Calculated properties

V$_2$O$_2$CN$_2$ in P$\bar{3}$m1; r2SCAN meta-GGA; N quadrupolar coupling constant C$_Q$ (absolute value) 0.848 MHz; highest NQR transition frequency for N 0.636 MHz
ScPdIn in P-62m; r2SCAN meta-GGA; In quadrupolar coupling constant C$_Q$ (absolute value) 164 MHz; highest NQR transition frequency for In 26.4 MHz
C$_{15}$H$_{13}$BrO$_5$S in P$\bar{1}$; r2SCAN+rVV10; Br quadrupolar coupling constant C$_Q$ (absolute value) 569 MHz; highest NQR transition frequency for Br 285 MHz
AlZn$_2$NiLa in Imm2; r2SCAN meta-GGA; Ni quadrupolar coupling constant C$_Q$ (absolute value) 7.30 MHz; highest NQR transition frequency for Ni 3.66 MHz; principal EFG component V$_{zz}$ at the Al site -1.43 ×10²¹ V/m²; Al quadrupolar asymmetry parameter η$_Q$ 0.83; Al quadrupolar coupling constant C$_Q$ (absolute value) 5.08 MHz; highest NQR transition frequency for Al 1.38 MHz
PtK$_2$S$_2$ in Immm; r2SCAN meta-GGA; S quadrupolar coupling constant C$_Q$ (absolute value) 17.6 MHz; highest NQR transition frequency for S 9.33 MHz
Ga$_4$CaSr in Imm2; r2SCAN meta-GGA; Ca quadrupolar coupling constant C$_Q$ (absolute value) 0.789 MHz; highest NQR transition frequency for Ca 0.169 MHz
ZnRhZr in P$\bar{6}$2m; r2SCAN meta-GGA; Zn quadrupolar coupling constant C$_Q$ (absolute value) 7.47 MHz; highest NQR transition frequency for Zn 2.24 MHz
RhMnBaAs$_2$ in I$\bar{4}$m2; r2SCAN meta-GGA; As quadrupolar coupling constant C$_Q$ (absolute value) 74.3 MHz; highest NQR transition frequency for As 39.1 MHz
Cd$_2$BaLi$_2$Ge$_2$ in R$\bar{3}$m; r2SCAN meta-GGA; Ba quadrupolar coupling constant C$_Q$ (absolute value) 5.54 MHz; highest NQR transition frequency for Ba 2.77 MHz; principal EFG component V$_{zz}$ at the Cd site 15.5 ×10²¹ V/m²; Cd quadrupolar asymmetry parameter η$_Q$ 0.00; principal EFG component V$_{zz}$ at the Ge site -3.51 ×10²¹ V/m²; Ge quadrupolar asymmetry parameter η$_Q$ 0.00
NiScAs in Pnma; r2SCAN meta-GGA; Ni quadrupolar coupling constant C$_Q$ (absolute value) 5.54 MHz; highest NQR transition frequency for Ni 2.98 MHz; principal EFG component V$_{zz}$ at the As site 8.47 ×10²¹ V/m²; As quadrupolar asymmetry parameter η$_Q$ 0.34; As quadrupolar coupling constant C$_Q$ (absolute value) 63.7 MHz; highest NQR transition frequency for As 32.5 MHz
AuKS$_2$ in P4/mbm; r2SCAN+rVV10; S quadrupolar coupling constant C$_Q$ (absolute value) 28.8 MHz; highest NQR transition frequency for S 14.5 MHz
WC-type NbN in P-6m2; r2SCAN meta-GGA; N quadrupolar coupling constant C$_Q$ (absolute value) 0.108 MHz; highest NQR transition frequency for N 0.081 MHz
Bi$_2$GdO$_4$Cl in P4/mmm; r2SCAN meta-GGA; Bi quadrupolar coupling constant C$_Q$ (absolute value) 245 MHz; highest NQR transition frequency for Bi 40.8 MHz; principal EFG component V$_{zz}$ at the O site 6.80 ×10²¹ V/m²; O quadrupolar asymmetry parameter η$_Q$ 0.93; O quadrupolar coupling constant C$_Q$ (absolute value) 4.21 MHz; highest NQR transition frequency for O 1.13 MHz
In$_4$MnCaS$_8$ in R3m; r2SCAN meta-GGA; Mn quadrupolar coupling constant C$_Q$ (absolute value) 1.12 MHz; highest NQR transition frequency for Mn 0.334 MHz
Cu$_2$MgCa in R$\bar{3}$m; r2SCAN meta-GGA; Mg quadrupolar coupling constant C$_Q$ (absolute value) 12.9 MHz; highest NQR transition frequency for Mg 3.88 MHz; principal EFG component V$_{zz}$ at the Cu site 4.22 ×10²¹ V/m²; Cu quadrupolar asymmetry parameter η$_Q$ 0.00; Cu quadrupolar coupling constant C$_Q$ (absolute value) 22.4 MHz; highest NQR transition frequency for Cu 11.2 MHz
tetragonal HfSrO$_3$ in I4/mcm; r2SCAN meta-GGA; Hf quadrupolar coupling constant C$_Q$ (absolute value) 0.990 MHz; highest NQR transition frequency for Hf 0.212 MHz
Al$_2$Au$_3$Zr in P6$_3$/mmc; r2SCAN meta-GGA; Al quadrupolar coupling constant C$_Q$ (absolute value) 6.33 MHz; highest NQR transition frequency for Al 1.90 MHz
OsCuBaO$_5$ in C2/c; r2SCAN+U; Cu quadrupolar coupling constant C$_Q$ (absolute value) 11.7 MHz; highest NQR transition frequency for Cu 5.88 MHz
CrTi$_2$Si$_2$ in P4/mbm; r2SCAN meta-GGA; Cr quadrupolar coupling constant C$_Q$ (absolute value) 9.14 MHz; highest NQR transition frequency for Cr 4.57 MHz; principal EFG component V$_{zz}$ at the Si site 1.75 ×10²¹ V/m²; Si quadrupolar asymmetry parameter η$_Q$ 0.03
NbTaS$_4$ in P$\bar{6}$m2; r2SCAN+rVV10; Nb quadrupolar coupling constant C$_Q$ (absolute value) 59.2 MHz; highest NQR transition frequency for Nb 9.86 MHz
RuLaC$_2$ in Amm2; r2SCAN meta-GGA; Ru quadrupolar coupling constant C$_Q$ (absolute value) 151 MHz; highest NQR transition frequency for Ru 40.7 MHz; principal EFG component V$_{zz}$ at the C site -2.77 ×10²¹ V/m²; C quadrupolar asymmetry parameter η$_Q$ 0.80
Co$_2$HfMg in P4/mmm; r2SCAN meta-GGA; Hf quadrupolar coupling constant C$_Q$ (absolute value) 1077 MHz; highest NQR transition frequency for Hf 231 MHz; principal EFG component V$_{zz}$ at the Co site -1.02 ×10²¹ V/m²; Co quadrupolar asymmetry parameter η$_Q$ 0.00; Co quadrupolar coupling constant C$_Q$ (absolute value) 10.4 MHz; highest NQR transition frequency for Co 2.22 MHz
NpSrLi$_2$Br$_8$ in P$\bar{1}$; r2SCAN+U; Sr quadrupolar coupling constant C$_Q$ (absolute value) 35.0 MHz; highest NQR transition frequency for Sr 5.47 MHz
Bi$_2$Pd$_9$Nb in P4/mmm; r2SCAN meta-GGA; Bi quadrupolar coupling constant C$_Q$ (absolute value) 24.5 MHz; highest NQR transition frequency for Bi 4.08 MHz
C$_{10}$H$_9$N$_3$OS in P$\bar{1}$; r2SCAN+rVV10; S quadrupolar coupling constant C$_Q$ (absolute value) 34.7 MHz; highest NQR transition frequency for S 18.9 MHz
Sn$_3$Ag$_4$Ba$_2$Sb in P$\bar{4}$m2; r2SCAN meta-GGA; Sb quadrupolar coupling constant C$_Q$ (absolute value) 244 MHz; highest NQR transition frequency for Sb 73.2 MHz
CuPtRuTi in Pmmm; r2SCAN meta-GGA; Ru quadrupolar coupling constant C$_Q$ (absolute value) 93.8 MHz; highest NQR transition frequency for Ru 26.8 MHz; principal EFG component V$_{zz}$ at the Cu site -1.52 ×10²¹ V/m²; Cu quadrupolar asymmetry parameter η$_Q$ 0.21; Cu quadrupolar coupling constant C$_Q$ (absolute value) 8.07 MHz; highest NQR transition frequency for Cu 4.07 MHz
ZnAu$_3$Ca$_2$Si$_4$ in P$\bar{4}$m2; r2SCAN meta-GGA; Zn quadrupolar coupling constant C$_Q$ (absolute value) 10.1 MHz; highest NQR transition frequency for Zn 3.03 MHz
NiMg$_2$ in I4/mcm; r2SCAN meta-GGA; Ni quadrupolar coupling constant C$_Q$ (absolute value) 20.7 MHz; highest NQR transition frequency for Ni 10.3 MHz
Bi$_2$MgCaBa in Cmc2$_1$; r2SCAN+rVV10; Ca quadrupolar coupling constant C$_Q$ (absolute value) 1.16 MHz; highest NQR transition frequency for Ca 0.247 MHz; principal EFG component V$_{zz}$ at the Mg site 0.86 ×10²¹ V/m²; Mg quadrupolar asymmetry parameter η$_Q$ 0.75; Mg quadrupolar coupling constant C$_Q$ (absolute value) 4.16 MHz; highest NQR transition frequency for Mg 1.15 MHz
BiK$_2$Cs$_4$As in P$\bar{6}$m2; r2SCAN+rVV10; As quadrupolar coupling constant C$_Q$ (absolute value) 12.1 MHz; highest NQR transition frequency for As 6.07 MHz
ReZnSr$_2$O$_6$ in P2$_1$/c; r2SCAN meta-GGA; Zn quadrupolar coupling constant C$_Q$ (absolute value) 6.90 MHz; highest NQR transition frequency for Zn 1.98 MHz; principal EFG component V$_{zz}$ at the Re site 13.7 ×10²¹ V/m²; Re quadrupolar asymmetry parameter η$_Q$ 0.32; Re quadrupolar coupling constant C$_Q$ (absolute value) 645 MHz; highest NQR transition frequency for Re 190 MHz